Simulation summary

1. Sr + Br dissociation channel of the isolated SrBr molecule: ωB97M-V//ωB97X-D3(BJ) (remark: not checked against measurements) bond cleavage energy at 0 K 3.47 eV